Q: What does MEAM (force field) give for MnFe8(110) in I4/mmm (11.8 Å film)?
A: The surface energy is 2.34 J/m2.

Task: estimate the r²SCAN-L result for In2Ga2SnO8 in P-1.
Answer: calculated widest gap near the Fermi level 1.747 eV and calculated gap between filled and empty levels 1.747 eV

Task: estimate the r²SCAN result for the (110) surface of NbNiCuAl in F-43m (8.5 Å film).
Answer: calculated band gap 0.00 eV

Task: estimate the MACE-MPA-0 (machine-learned potential) result for Cl on the O site in Ba2LaRhO6 in Fm-3m (1 in 18).
Answer: substitution energy 0.79 eV

Q: What does WC give for neutral Rh on the Cu site in Mg4Rh2AuCu in R-3m (32-atom cell, from the pure elements) (remark: doubtful: it includes the strain energy of another functional's geometry)?
A: The formation energy is -1.03 eV.

Task: estimate the HSE06 result for MnAgAl2(110) in P4/mmm (7.9 Å film) (remark: doubtful: it includes the strain energy of another functional's geometry).
Answer: surface energy 1.19 J/m2

Task: estimate the PBEsol result for ZrTiSb2 in P21.
Answer: elastic Debye temperature 346.8 K

Task: estimate the vdW-DF-cx result for the (11-20) surface of La4N2O in R-3m (5.4 Å film).
Answer: work function 1.18 eV